First-principles data

Formula	Space group	Method	Remark	Highest phonon wavenumber at q = 0 (without LO–TO splitting) [cm^-1]
tantalum titanium oxide Ta₂TiO₆	P4₂/mnm, #136	MACE-MPA-0 (machine-learned potential)	without LO-TO splitting	660
zirconium indium nitride Zr₄In₂N	I4₁/amd, #141	PBEsol	without LO-TO splitting	576
intermetallic VPd₇	I4/mmm, #139	SevenNet-l3i5 (machine-learned potential)	without LO-TO splitting	221
intermetallic FePd₈	I4/mmm, #139	SevenNet-l3i5 (machine-learned potential)	without LO-TO splitting	193